Calculated properties

crystal; space group; case; theory; remark; result
4H-SiC; -; complex of a fluorine interstitial defect and a silicon antisite on the carbon site, 4H polytype, charge +3, on the C site with 4 Si at 1.89 Å, atom: C with 5 Si at 1.89 to 2.06 Å, 4.4 Å from the defect; r²SCAN; -; "ground-state Bader charge of C -2.80 e; defect-induced change in the Bader charge on carbon -0.07 e"
clean W(110); -; "band of the rock of CH3 bonded to C (mixed with the C-C stretch of CH3 bonded to C; the lower in wavenumber of 2 such; one mode per cell) at the reacting site after the step EtSH → SEt* + H* (EtSH dissociates at a bond to H), 1.1 nm² surface cell"; rev-vdW-DF2; "such values missed their lab check in r2SCAN+rVV10; the product may have lower forms"; harmonic frequency ω 942 cm-1
the reactant complex of the gas-phase ligand exchange W(CH3)3Br2 + Al(CH3)3 → W(CH3)4Br + Al(CH3)2Br; -; doublet; ωB97X-D3(BJ); -; "scissile W–Br bond distance 2.50 Å; Mayer bond order (MBO) of the W–Br bond cleaved during the reaction 0.86; scissile Al–C bond distance 1.97 Å; Mayer bond order (MBO) of the Al–C bond cleaved during the reaction 1.02; W–C distance (bond formed in the reaction) 3.87 Å; Mayer bond order of the W–C bond formed in the reaction 0.04"
zinc-blende CdTe; -; tellurium antisite on the cadmium site, net charge 0 e; r²SCAN; such values missed their lab check, which had only other elements; "defect-induced change in the 3d binding energy of one cadmium atom 5.0 Å from the center of the defect (initial-state model, relative to the perfect crystal) -0.19 eV; initial-state EB(defective) − EB(pristine) for Cd 3d, averaged over 2 atoms 5.1 Å from the defect center -0.19 eV"
diamond (C); -; complex of an oxygen substitutional and a magnesium substitutional, charge 0, spin 1, about Cs symmetry, nucleus: Mg with 1 O at 1.73 Å and 10 C at 1.83 to 2.59 Å, part of the defect, 2.43 Å from the atom with the most spin; r2SCAN on HSE06 geometries; "the ground state is unsure; the isotropic part lacks core polarization"; "²⁵Mg Fermi contact term a_iso 2.37 MHz; anisotropic ²⁵Mg hyperfine coupling constant b (A∥ = a + 2b) -2.22 MHz"
α-cristobalite SiO2(101) with single silanols (one OH per surface Si) at 4.9 per nm²; -; "reaction O-Ta(NMe2)4* + O3 → O-Ta(NMe2)3(NMeCH2-OOOH)* (oxidant's insertion; following O-H* + Ta(NMe2)5 → O-Ta(NMe2)4* + HNMe2; the grafted Ta is bonded to one O of the surface), 1.63 nm² supercell"; r2SCAN+rVV10; "not checked against measurements; a higher saddle may lie on the way; a spin crossing wasn't calculated; an electron probably moves on adsorption; one determinant describes ozone poorly; the surface has already gained unpaired spins"; activation energy from the adsorbed state 0.62 eV
C2H4 adsorbed on a bare GaN(10-10) slab; -; adsorbed as the whole molecule, 1.01 per square nanometre; RPBE-D3//r2SCAN+rVV10; not checked against measurements; E_slab+ads − E_slab − E_ads,free -1.50 eV
2H-WSe2; -; missing tungsten atom, overall spin moment 2 μB when the defect charge is -2, 1 μB when it is -3; HISS; "the spin is unsure; an unsure charge correction"; "offset ΔQ of the potential energy curve minima for charge states -2 and -3 2.07 amu^½ Å; max. atomic displacement, -2/-3 0.06 Å"
amorphous In-Ga-Zn oxide (In:Ga:Zn = 10:1:1); -; "In atom (bonded to 5 O; to 6 O without the defect; 2.00 Å from the defect) at an O vacancy (charge +2; the missing O was bonded to 3 In and 1 Zn; nearest metals In at 2.0 Å, Zn at 2.2 Å, In at 2.2 Å, In at 2.9 Å and Zn at 3.1 Å)"; r²SCAN; "not checked against measurements; a learned potential made the glass; includes a lasting rearrangement of the glass; without the cell's charged background, about 0.2 eV higher per unit of positive charge; with the core hole its sign may differ"; "initial-state In 1s core-level binding energy shift relative to the In average in the defect-free film 0.51 eV; initial-state chemical shift of the In 1s XPS binding energy from the same atom's defect-free value 0.33 eV"
near-interface O vacancy with 2 N substituted for 2 O beside it, for amorphous HfO2 on amorphous In2O3; -; distance from interface 1 into the amorphous In2O3: 1.3 Å; HISS; "one site in one model; the glass itself may hold the carrier; the defect moves or rebonds away from this site; an unsure charge correction; the same calculation in HSE06 missed its lab check"; ε(+5/+2) − E_VBM, a-In2O3 2.58 eV
gaseous Nb(O)H3; -; name: trihydridooxoniobium; G0W0@ωB97X-D3(BJ)//ωB97X-D3(BJ); not checked against measurements; "ionisation energy of occupied level 1, counted from the highest, degenerate levels grouped 11.7 eV; ionisation energy of occupied level 2, counted from the highest, degenerate levels grouped 12.2 eV; ionisation energy of occupied level 3, counted from the highest, degenerate levels grouped 13.4 eV; ionisation energy of occupied level 4, counted from the highest, degenerate levels grouped 13.5 eV; ionisation energy of occupied level 5, counted from the highest, degenerate levels grouped 27.9 eV"
pre-reaction complex of the gas-phase protolysis Hf(CH3O)I3 + CH3OH → Hf(CH3O)2I2 + HI; -; multiplicity: singlet; ωB97X-D3(BJ); -; "H–I distance (bond formed in the reaction) 2.81 Å; Mayer bond order of the H–I bond formed in the reaction 0.03"
AlN(10-10) terminated by Al–NH2 and N–H groups (one per surface Al and N, respectively); -; "reaction N-AlCl2* + NH2 → N-AlCl(NH2)* + Cl (ligand's substitution by a radical; following N-H* + AlCl3 → N-AlCl2* + HCl; the grafted Al is bonded to one N and two NH2 of the surface), cell area 0.93 nm²"; transition-state theory on rev-vdW-DF2//r2SCAN+rVV10; "not checked against measurements; a barrierless path may exist; the products lie above the transition state"; "log10 of the number of barrier crossings per second per free site from the gas at 1 Torr and 100 °C 0.1; log10 of the number of barrier crossings per second per free site from the gas at 1 Torr and 200 °C 0.7; log10 of the number of barrier crossings per second per free site from the gas at 1 Torr and 300 °C 1.1; log10 of the number of barrier crossings per second per free site from the gas at 1 Torr and 400 °C 1.4; log_10 k(100 °C) for barrier crossing by the adsorbed reactant (k in s⁻¹) 6.0; log_10 k(200 °C) for barrier crossing by the adsorbed reactant (k in s⁻¹) 7.1"
Si(100)(2×1) with 0.5 ML NH2 and 0.5 ML H paired on each dimer, with NH2 confined to one side of the row; -; Si atom (bonded to 2 H and 2 I, and to N of the surface) of intact adsorbed SiH2I2, surface concentration Γ = 0.85 nm⁻²; r2SCAN+rVV10; at best metastable, as a reacted form is lower; "Si-H bond length (min) 1.47 Å; longest Si-H bond distance 1.48 Å; Si-I bond length (min) 2.50 Å; longest Si-I bond distance 2.64 Å; Si–N(surf) bond length 2.06 Å; z − z(top heavy atom of the adsorbate-free surface) 1.3 Å"
NbB2; P6/mmm, no. 191; oxygen interstitial defect, preferred site, O with 2 B nearest neighbors, H2O as O source and H2 as by-product; r²SCAN; "not checked against measurements; the real crystal is probably full of vacancies, unlike this ideal one"; "dissolution energy neglecting zero-point vibrations 4.15 eV; heat of solution with zero-point correction 3.97 eV"
cassiterite (SnO2); -; rhenium incorporated on the tin sublattice, charge-state-specific ground-state geometry; DD-r2SCAN; "the supercell may bias an open shell's anisotropy; not checked against measurements"; "lowest principal value of the force dipole tensor at defect charge q = 0 (positive when it dilates the crystal) -2.5 eV; intermediate eigenvalue of the elastic dipole tensor in charge state 0 (positive for lattice expansion) -2.3 eV; elastic dipole tensor, max. principal value (q = 0, > 0 for expansion) -1.5 eV"
lanthanum-doped HfO2 in the polar Pca2_1 phase, La on 12.5% of cation sites with compensating V_O on 3.12% of O sites; -; (001) film under 0% biaxial strain, one quasirandom Hf28La4O62 supercell, lowest of the unconstrained polarization-reversal paths found, 32 f.u. reversed; HSE06 on r2SCAN+rVV10 geometries; not checked against measurements; energy barrier to polarisation reversal, ΔEb 77.4 meV per formula unit
ZnO (P63mc) with Bi on 6.25% of the Zn sites (2.6×10²¹ cm⁻³); -; periodic array of neutral dopants, at the undoped r2SCAN lattice, no spin-orbit coupling; TASK on r2SCAN geometries; the same calculation in HSE06 missed its lab check; computed ΔEg on doping (host-like band edges) 0.434 eV
one adsorbed Al atom on the bare (110) surface of RuO2; -; -; r2SCAN+rVV10; "this method missed its lab check on metal adatoms; the slab's magnetism may be an artefact"; E_ads (vs. isolated atom, negative = bound) -4.953 eV
In-Ga-Zn oxide (amorphous, 2:1:2 metal atomic ratio); -; "interstitial H (charge 0; as H on metal; nearest metals Zn at 1.7 Å, In at 2.0 Å, Zn at 3.1 Å, In at 3.2 Å and Ga at 3.3 Å)"; HSE06; "not checked against measurements; a learned potential made the glass; the structure isn't a minimum in HSE06"; energy above the mean of the adjacent charge states, positive if this form is never stable, only the hydride counted at -1 2.22 eV
monoclinic ZrO2; P2_1/c, no. 14; complex of titanium incorporated on the zirconium sublattice and gallium incorporated on the zirconium sublattice, q = 0, S = 1/2, approximately C1 symmetry; PBEsol on HSE06 geometries; a lower, rearranged state exists; "total spin population on the Ga atoms 0.00 electrons; total spin population on the O atoms 1.04 electrons; total spin population on the Ti atoms -0.03 electrons; total spin population on the Zr atoms -0.01 electrons"
cuprite (Cu2O); -; hydrogen interstitial defect, N↑ − N↓ equivalent to 0 μB at q = +1 and 1 μB at q = 0, higher-lying local minimum at q = 0; HISS; this method missed its lab check; "(+1/0) defect level above the top of the valence band 1.77 eV; donor ionization energy (+1/0) 1.08 eV"
GaSb-I; -; ruthenium interstitial defect; r2SCAN+rVV10; the guest may have taken a host atom's site; Bader charge on Ru for defect charge state q = +2 -0.35 e
corundum (Al2O3); -; complex of silicon incorporated on the aluminum sublattice and carbon incorporated on the oxygen sublattice, charge 0, spin 1/2, about C1 symmetry, nucleus: Si with 5 O at 1.79 to 1.99 Å and 1 C at 1.80 Å, part of the defect, 1.8 Å from the atom with the most spin; DD-PBE0 on HSE06 geometries; -; spin-up minus spin-down electron count in the atom's Voronoi cell 0.011 electrons
ordered Hf0.5Zr0.5O2; Pc, no. 7; complex of titanium incorporated on the hafnium sublattice and fluorine incorporated on the oxygen sublattice, polar orthorhombic phase, Hf and Zr in alternate (001) planes, charge -1, spin 1, on the O site with 2 Hf and 1 Zr at a mean 2.11 Å, about C1 symmetry, nucleus: Ti with 6 O at 2.16 to 2.40 Å and 1 F at 2.19 Å, part of the defect and with the most spin; PBEsol on HSE06 geometries; "transition-metal guests' couplings missed their lab check; much of the isotropic part may be the PAW potential's error; the orbital term is left out, and may be large"; isotropic hyperfine parameter a for ⁴⁷Ti 29.8 MHz
β-Ga2O3; C2/m; vacancy of O next to a vacancy of O, charge +1, spin 1/2, on the O site with 3 Ga at a mean 1.91 Å and the O site with 3 Ga at a mean 1.87 Å, about C1 symmetry, nucleus: O with 3 Ga at 1.85 to 1.95 Å, 1.9 Å from the atom with the most spin; r2SCAN on HSE06 geometries; this charge is never the stable one; "electric quadrupole interaction constant eQV_zz/h of O-17 6.72 MHz; spin-up minus spin-down electron count in the atom's Voronoi cell 0.040 electrons"
amorphous In-Zn oxide (In:Zn = 5:1); -; "H atom (of a hydroxyl; nearest O at 0.968 and 2.17 Å; its O has Zn at 2.01 Å (which has 4 O), In at 2.17 Å (5 O)) at interstitial H (charge +1; as a hydroxyl; nearest metals Zn at 2.4 Å, In at 2.7 Å, In at 2.8 Å, In at 3.0 Å and In at 3.5 Å)"; LAK on r2SCAN geometries; "such values missed their lab check, which had only other elements; a learned potential made the glass"; "quadrupolar coupling C_Q(²H) 0.296 MHz; quadrupolar asymmetry 0.02"
(001) facet of SnF4; -; reaction SnI* + F* + HI(g) → SnI2* + HF(g) at a top Sn atom (originally bonded to 6 F), 1.65 nm² supercell; ωB97M-V//r2SCAN+rVV10; "not checked against measurements; a state may be metastable"; reaction energy of the ligand's uptake 0.79 eV
beta-Si3N4; -; complex of titanium incorporated on the silicon sublattice and carbon incorporated on the silicon sublattice, charge-state-specific ground-state geometry; r²SCAN; "its two charges lie on unlike sites or axes; not checked against measurements"; "(+1/0) defect level above the top of the valence band 0.32 eV; d(ET − EV)/dp, +1/0 level -40 meV/GPa; linear pressure coefficient of E_CBM − ε(+1/0) 54 meV/GPa"
surface-fluorinated monoclinic HfO2(001) bearing 7.6 bridging fluorine atoms per square nanometer; -; "surface Hf atom (bonded to 4 O and 2 F, and to As of the adsorbate; 1.0 Å below the adsorbate-free surface's top heavy atom) beside intact adsorbed AsH3, surface concentration Γ = 0.95 nm⁻²"; PBEsol ΔSCF on r2SCAN+rVV10 geometries; "its lab check passed, but had no case like this; one of several forms of this termination; the surface is metastable, as it has a lower form; less sure for a transition metal in a compound"; XPS chemical shift of Hf 4f7/2 from the substrate component 0.03 eV
the reaction Al(CH3)2Cl* → Al(CH3)2* + Cl* on Al/Ir-terminated IrAl(110) precovered with 2.9 CH2CHCH2 per nm²; -; 1.02 nm² cell; harmonic transition-state theory on optB88-vdW//rev-vdW-DF2; "the same calculation in rev-vdW-DF2 missed its lab check on clean surfaces' barriers; the layer rearranges into a higher form than its reference, and a lower one may exist; may be too fast, as any rise to the separated fragments isn't counted"; "200 °C forward rate constant, log10(k/s⁻¹) -0.6; 300 °C forward rate constant, log10(k/s⁻¹) 1.7; 400 °C forward rate constant, log10(k/s⁻¹) 3.3; log10 of the unblocked reaction probability per gas-surface encounter at 300 °C (no blocking by the layer) -2.7"
gas-phase dissociative electron attachment e⁻ + VH(NHMe)3 → V(NHMe)3 + H⁻; -; -; CCSD(T)//ωB97X-D3(BJ); "not checked against measurements; some of this molecule's thresholds have a large triples correction"; minimum energy thermochemically required for the reaction at 0 K 1.86 eV